ωB97M-V//ωB97X-D3(BJ) predicts that gaseous GeMeI2 (name: diiodo(methyl)germanium) has a cation relaxation energy (E<sub>relaxed</sub> − E<sub>neutral</sub> geometry) of -0.90 eV and an anion relaxation energy (E<sub>relaxed</sub> − E<sub>neutral</sub> geometry) of -0.87 eV.
ωB97M-V//ωB97X-D3(BJ) predicts that gaseous BH(AsH3) (name: (arsine)hydridoboron) (remark: a ground state's spin is unsure; a species has a lower, rearranged form; the neutral has a lower form) has an energy of the rearranged cation relative to the cation at the neutral geometry of -0.91 eV and an energy change of the anion on optimisation from the neutral geometry to a rearranged minimum of -3.61 eV.
ωB97M-V//ωB97X-D3(BJ) gives gaseous IrF2Cl (name: chlorodifluoroiridium) (remark: a ground state's spin is unsure) a cation relaxation energy (E<sub>relaxed</sub> − E<sub>neutral</sub> geometry) of -0.13 eV and an anion relaxation energy (E<sub>relaxed</sub> − E<sub>neutral</sub> geometry) of -0.37 eV.
ωB97M-V//ωB97X-D3(BJ) predicts that gaseous Ni(EtCp)(OH) (name: (ethylcyclopentadienyl)(hydroxo)nickel) (remark: spin-contaminated) has a cation relaxation energy (E<sub>relaxed</sub> − E<sub>neutral</sub> geometry) of -0.25 eV.
ωB97M-V//ωB97X-D3(BJ) predicts that gaseous Co(tBu-dad) (name: (1,4-di-tert-butyl-1,4-diazabutadiene)cobalt) (remark: a ground state's spin is unsure; spin-contaminated) has a cation relaxation energy (E<sub>relaxed</sub> − E<sub>neutral</sub> geometry) of -0.39 eV.
ωB97M-V//ωB97X-D3(BJ) predicts that gaseous InMe(hfac) (name: (hexafluoroacetylacetonato)(methyl)indium) has a cation relaxation energy (E<sub>relaxed</sub> − E<sub>neutral</sub> geometry) of -1.26 eV and an anion relaxation energy (E<sub>relaxed</sub> − E<sub>neutral</sub> geometry) of -0.61 eV.
ωB97M-V//ωB97X-D3(BJ) gives gaseous SnF2I (name: difluoroiodotin) a cation relaxation energy (E<sub>relaxed</sub> − E<sub>neutral</sub> geometry) of -0.88 eV and an anion relaxation energy (E<sub>relaxed</sub> − E<sub>neutral</sub> geometry) of -0.67 eV.
ωB97M-V//ωB97X-D3(BJ) predicts that gaseous RuHCl (name: chlorohydridoruthenium) (remark: a ground state's spin is unsure) has a cation relaxation energy (E<sub>relaxed</sub> − E<sub>neutral</sub> geometry) of -1.54 eV and an anion relaxation energy (E<sub>relaxed</sub> − E<sub>neutral</sub> geometry) of -0.12 eV.
ωB97M-V//ωB97X-D3(BJ) predicts that gaseous Sb(SH)2 (name: bis(sulfanyl)antimony) has a cation relaxation energy (E<sub>relaxed</sub> − E<sub>neutral</sub> geometry) of -0.19 eV and an anion relaxation energy (E<sub>relaxed</sub> − E<sub>neutral</sub> geometry) of -0.62 eV.
ωB97M-V//ωB97X-D3(BJ) gives gaseous Si(OH)3 (name: trihydroxosilicon) a cation relaxation energy (E<sub>relaxed</sub> − E<sub>neutral</sub> geometry) of -1.53 eV and an anion relaxation energy (E<sub>relaxed</sub> − E<sub>neutral</sub> geometry) of -0.69 eV.
ωB97M-V//ωB97X-D3(BJ) gives gaseous InMe(OH) (name: hydroxo(methyl)indium) a cation relaxation energy (E<sub>relaxed</sub> − E<sub>neutral</sub> geometry) of -1.02 eV and an anion relaxation energy (E<sub>relaxed</sub> − E<sub>neutral</sub> geometry) of -0.31 eV.
ωB97M-V//ωB97X-D3(BJ) predicts that gaseous MoH4 (name: molybdenum tetrahydride) has an energy of the rearranged cation relative to the cation at the neutral geometry of -1.53 eV and an anion relaxation energy (E<sub>relaxed</sub> − E<sub>neutral</sub> geometry) of -0.52 eV.
ωB97M-V//ωB97X-D3(BJ) gives gaseous SbH2(OEt) (name: ethoxodihydridoantimony) a cation relaxation energy (E<sub>relaxed</sub> − E<sub>neutral</sub> geometry) of -0.90 eV.
ωB97M-V//ωB97X-D3(BJ) predicts that gaseous NbOCl2 (name: dichlorooxoniobium) has a cation relaxation energy (E<sub>relaxed</sub> − E<sub>neutral</sub> geometry) of -0.39 eV.
ωB97M-V//ωB97X-D3(BJ) predicts that gaseous SiClI3 (name: chlorotriiodosilane) has an energy of the rearranged cation relative to the cation at the neutral geometry of -0.45 eV and an anion relaxation energy (E<sub>relaxed</sub> − E<sub>neutral</sub> geometry) of -1.03 eV.
ωB97M-V//ωB97X-D3(BJ) predicts that gaseous W(iPr)Cl5 (name: pentachloro(isopropyl)tungsten) has an energy of the rearranged cation relative to the cation at the neutral geometry of -2.74 eV and an anion relaxation energy (E<sub>relaxed</sub> − E<sub>neutral</sub> geometry) of -0.28 eV.
ωB97M-V//ωB97X-D3(BJ) predicts that gaseous SiCl(OEt) (name: chloro(ethoxo)silicon) has a cation relaxation energy (E<sub>relaxed</sub> − E<sub>neutral</sub> geometry) of -0.66 eV.
ωB97M-V//ωB97X-D3(BJ) predicts that gaseous ReOBr (name: bromooxorhenium) has a cation relaxation energy (E<sub>relaxed</sub> − E<sub>neutral</sub> geometry) of -0.04 eV and an anion relaxation energy (E<sub>relaxed</sub> − E<sub>neutral</sub> geometry) of -0.25 eV.
ωB97M-V//ωB97X-D3(BJ) predicts that gaseous GaHI2 (name: hydridodiiodogallium) has a cation relaxation energy (E<sub>relaxed</sub> − E<sub>neutral</sub> geometry) of -0.51 eV and an anion relaxation energy (E<sub>relaxed</sub> − E<sub>neutral</sub> geometry) of -1.09 eV.
ωB97M-V//ωB97X-D3(BJ) predicts that gaseous B(NCO)3 (name: tris(isocyanato)borane) has a cation relaxation energy (E<sub>relaxed</sub> − E<sub>neutral</sub> geometry) of -0.51 eV.
ωB97M-V//ωB97X-D3(BJ) gives gaseous Mn(O2CH) (name: (formato)manganese) a cation relaxation energy (E<sub>relaxed</sub> − E<sub>neutral</sub> geometry) of -0.23 eV and an anion relaxation energy (E<sub>relaxed</sub> − E<sub>neutral</sub> geometry) of -0.10 eV.
ωB97M-V//ωB97X-D3(BJ) predicts that gaseous styrene has a cation relaxation energy (E<sub>relaxed</sub> − E<sub>neutral</sub> geometry) of -0.17 eV.
ωB97M-V//ωB97X-D3(BJ) gives gaseous Rh(Me-amd)(C2H4) (name: (N,N'-dimethylacetamidinato)(ethylene)rhodium) a cation relaxation energy (E<sub>relaxed</sub> − E<sub>neutral</sub> geometry) of -0.36 eV.
ωB97M-V//ωB97X-D3(BJ) predicts that gaseous GeH(NH2)3 (name: triaminogermane) has a cation relaxation energy (E<sub>relaxed</sub> − E<sub>neutral</sub> geometry) of -0.62 eV.